r²SCAN predicts that MgZr4Se8 (C2/m, no. 12) has a lightness (L*) of 67, a CIELAB red-green coordinate a* of -6, a b* value of 13 and a chroma in the CIE L*a*b* colour space of 14.
r²SCAN+U predicts that Bi2CoPd3O8 (P-1) has a lightness (L*) of 60, a CIELAB red-green coordinate a* of 1, a b* value of -4 and a chroma in the CIE L*a*b* colour space of 4.
r²SCAN+rVV10 predicts that La3PS2 (P-3m1) has a lightness (L*) of 45, a CIELAB red-green coordinate a* of -10, a b* value of -16 and a chroma in the CIE L*a*b* colour space of 19.
r²SCAN gives PtAg (Pmmn, no. 59) a lightness (L*) of 82, a CIELAB red-green coordinate a* of 1, a b* value of 8 and a chroma in the CIE L*a*b* colour space of 8.
r²SCAN predicts that NbCoB2 (Pnma, no. 62) has a lightness (L*) of 77, a CIELAB red-green coordinate a* of -1, a b* value of 4 and a chroma in the CIE L*a*b* colour space of 4.
r²SCAN gives Ta2WRh (P4/mmm) a lightness (L*) of 83, a CIELAB red-green coordinate a* of 0.00, a b* value of 5 and a chroma in the CIE L*a*b* colour space of 5.
r²SCAN predicts that V2MnFe (Fm-3m, no. 225) has a lightness (L*) of 76, a CIELAB red-green coordinate a* of 0.00, a b* value of 1 and a chroma in the CIE L*a*b* colour space of 1.
r²SCAN predicts that Sc3IrGa3Si2 (P-62m, no. 189) has a lightness (L*) of 75, a CIELAB red-green coordinate a* of 3, a b* value of -3 and a chroma in the CIE L*a*b* colour space of 5.
r²SCAN predicts that CaGe (Cmcm, no. 63) has a lightness (L*) of 71, a CIELAB red-green coordinate a* of -7, a b* value of -2 and a chroma in the CIE L*a*b* colour space of 7.
r²SCAN+rVV10 predicts that Ba2La4Sb3N2 (I4/mmm, no. 139) has a lightness (L*) of 63, a CIELAB red-green coordinate a* of 0.00, a b* value of -7 and a chroma in the CIE L*a*b* colour space of 7.
r²SCAN gives ScHf2Rh3 (P4/mmm, no. 123) a lightness (L*) of 69, a CIELAB red-green coordinate a* of 12, a b* value of 10 and a chroma in the CIE L*a*b* colour space of 16.
r²SCAN predicts that LaCoP (I4_1md, no. 109) has a lightness (L*) of 71, a CIELAB red-green coordinate a* of 4, a b* value of 5 and a chroma in the CIE L*a*b* colour space of 6.
r²SCAN gives Hf8Co2Pt (C2/m, no. 12) a lightness (L*) of 77, a CIELAB red-green coordinate a* of 2, a b* value of 1 and a chroma in the CIE L*a*b* colour space of 2.
r²SCAN gives Mg8IrBi2 (C2/m, no. 12) a lightness (L*) of 82, a CIELAB red-green coordinate a* of -2, a b* value of -4 and a chroma in the CIE L*a*b* colour space of 4.
r²SCAN predicts that Sc4RuPt2 (R-3m, no. 166) has a lightness (L*) of 75, a CIELAB red-green coordinate a* of 3, a b* value of 6 and a chroma in the CIE L*a*b* colour space of 7.
r²SCAN predicts that Mg3Au4Ga2 (C2/m, no. 12) has a lightness (L*) of 84, a CIELAB red-green coordinate a* of 7, a b* value of 1 and a chroma in the CIE L*a*b* colour space of 7.